- bare TiN(100), reaction [C2F3O2]* + Ru(tmm)(CO)3 → [C2F3O2]Ru(tmm)(CO)2* + CO (Ru(tmm)(CO)3 = tricarbonyl(trimethylenemethane)ruthenium) at a full inhibitor layer of CF3COOH (bound by CF3COOH → C2O2F3* + ½ H2; 5.6 per nm²), less one molecule per cell,, 1.78 nm² cell, gas at 10 Pa: transition-state theory on optB88-vdW//r²SCAN+rVV10 (remark: not checked against measurements; from a constrained structure, not a true saddle; its electronic state is in doubt; with estimated vibrations) log10 of the rate constant of the reaction from the adsorbed state in s⁻¹ (250 °C) -39.5
- amorphous Si₃N₄, surface groups: 4.3 NH₂/nm² + 4.3 NH/nm², reaction [C2H3O2]* + Ru(dmbd)(CO)3 → [C2H3O2]Ru(dmbd)(CO)2* + CO (Ru(dmbd)(CO)3 = tricarbonyl(2,3-dimethylbutadiene)ruthenium) at a full inhibitor layer of acetic acid (bound by AcOH + NH2* → C2H3O2* + NH3; 4.3 per nm²), 10 Pa gas pressure, 1.16 nm² cell: transition-state theory on ωB97M-V//r²SCAN+rVV10 (remark: not checked against measurements; from a constrained structure, not a true saddle; its edge-sharing tetrahedra may be unusually reactive; one patch of a glass that a learned potential made; the slab has a lower form; the true top may be higher; with estimated vibrations) log10 of the rate constant of the reaction from the adsorbed state in s⁻¹ (250 °C) -6.9
- bare (110) face of tungsten, reaction Hf(NMe2)4 → Hf(NMe2)3* + NMe2* (Hf(NMe2)4 = tetrakis(dimethylamido)hafnium) at a full inhibitor layer of benzotriazole (bound by benzotriazole → C6H5N3*; 2.0 per nm²), 10 Pa gas pressure, 1.48 nm² cell: transition-state theory on rev-vdW-DF2//r²SCAN+rVV10 (remark: not checked against measurements; with estimated vibrations) log10 of the rate constant of the reaction from the adsorbed state in s⁻¹ (250 °C) -9.4
- amorphous Al₂O₃ surface bearing 7.2 OH groups per nm², reaction Mo(cht)(CO)3 → Mo(cht)(CO)2* + CO (Mo(cht)(CO)3 = tricarbonyl(cycloheptatriene)molybdenum) at a full inhibitor layer of butylphosphonic acid (bound by BuPO3H2 + OH* → PC4H10O3* + H2O; 5.4 per nm²), 10 Pa gas pressure, 1.11 nm² cell: transition-state theory on rev-vdW-DF2//r²SCAN+rVV10 (remark: not checked against measurements; from a constrained structure, not a true saddle; one patch of a glass that a learned potential made; the reference layer relaxed to a lower form; the slab has a lower form; with estimated vibrations) log10 of the rate constant of the reaction from the adsorbed state in s⁻¹ (250 °C) -122.9
- bare (0001) face of ruthenium, reaction HfCp(NMe2)3 → Hf(C5H5)(NMe2)2* + NMe2* (HfCp(NMe2)3 = (cyclopentadienyl)tris(dimethylamido)hafnium) at a full inhibitor layer of CF3COOH (bound by CF3COOH → C2O2F3* + ½ H2; 6.3 per nm²), 10 Pa gas pressure, 1.57 nm² cell: transition-state theory on rev-vdW-DF2//r²SCAN+rVV10 (remark: not checked against measurements; a surface atom is drawn up, over an unknown barrier; from a constrained structure, not a true saddle; its electronic state is in doubt; the adsorbed precursor is ionized, so this holds only at about one per cell; the top may be a constrained point on the way into the layer; with estimated vibrations) log10 of the rate constant of the reaction from the adsorbed state in s⁻¹ (250 °C) -54.7
- bare (110) face of molybdenum, reaction MoO2Cl2 → MoO2Cl* + Cl* at a full inhibitor layer of butanal (bound by butanal → C4H7O* + ½ H2; 5.9 per nm²), 10 Pa gas pressure, 1.54 nm² cell: transition-state theory on rev-vdW-DF2//r²SCAN+rVV10 (remark: not checked against measurements; from a constrained structure, not a true saddle; the adsorbed precursor is ionized, so this holds only at about one per cell; the inhibitors move aside, over an unknown barrier; with estimated vibrations) log10 of the rate constant of the reaction from the adsorbed state in s⁻¹ (400 °C) -2.7
- amorphous HfO₂ surface bearing 6.7 OH groups per nm², reaction C4H12NSi* + H2 → C4H13NSi + H* at a full inhibitor layer of bis(dimethylamino)dimethylsilane (bound by SiMe2(NMe2)2 + H* → SiC4H12N* + C2H7N; 1.7 per nm²), 10 Pa gas pressure, 1.19 nm² cell: transition-state theory on optB88-vdW//r²SCAN+rVV10 (remark: r2SCAN+rVV10 missed its lab check on layers' densities and losses; from a constrained structure, not a true saddle; one patch of a glass that a learned potential made; with estimated vibrations) log10 of the rate constant of the reaction from the adsorbed state in s⁻¹ (250 °C) -17.0
- amorphous SiO2 with 4.1 OH per nm², carrying the product of O-H* + Ru(PhEt)(Et-chd) → O-Ru(PhEt)(Et-chd·H)*, reaction Ru(PhEt)(Et-chd·H)* + H2 → RuH(PhEt)(Et-chd·H)* + H* (with that H on an atom that held the fragment), 1.45 nm² cell, gas at 10 Pa: transition-state theory on ωB97M-V//r²SCAN+rVV10 (remark: not checked against measurements; a lower path may exist; one patch of a glass that a learned potential made; other bonds change too; the precursor's own reaction is doubtful; the saddle may be that of another motion; the slab has a lower form; with estimated vibrations) log10 of the rate constant of the reaction from the adsorbed state in s⁻¹ (250 °C) 5.5
- m-ZrO₂(1̄11) hydroxylated with 4.5 bridging OH nm⁻², reaction Si(nPr)(OMe)3 → Si(nPr)(OMe)2* + OMe* (Si(nPr)(OMe)3 = trimethoxy(propyl)silane), 10 Pa gas pressure, 1.33 nm² cell: transition-state theory on optB88-vdW//r²SCAN+rVV10 (remark: r2SCAN+rVV10 missed its lab check on sticking probabilities; includes a rearrangement of the surface; with estimated vibrations) log10 of the rate constant of the reaction from the adsorbed state in s⁻¹ (250 °C) 6.8